DFT results

At the r2SCAN+D3(BJ) level, a neutral O vacancy in lanthanum copper oxytelluride (LaCuOTe) (space group #129) (32-atom cell, from the pure elements) shows an E_f of 6.7 eV.

At the HSE06 level, a neutral In-on-La antisite defect in LaYInGa (space group #99) (32-atom cell, from the pure elements) (remark: doubtful: it includes the strain energy of another functional's geometry) shows an E_f of 0.7 eV.

According to LDA, a neutral H vacancy in lithium hydroxide (LiOH) (space group #129) (24-atom cell, from the pure elements) (remark: doubtful: it includes the strain energy of another functional's geometry) has an E_f of 3.6 eV.

According to r2SCAN+rVV10, a neutral Sn vacancy (next to 6 Co) in CoCuSn2 (space group #187) (32-atom cell, from the pure elements) has an E_f of 3.4 eV.